DFT results

Compound; Space group; Functional; Result
O2TeY2; I4/mmm; DFT (r2SCAN); "closest Y–O contact distance 2.24 Å; closest Y–Te contact distance 3.44 Å"
CLa2N2O2; P-3m1; DFT (r2SCAN); average volume per atom 16.6 A^3/atom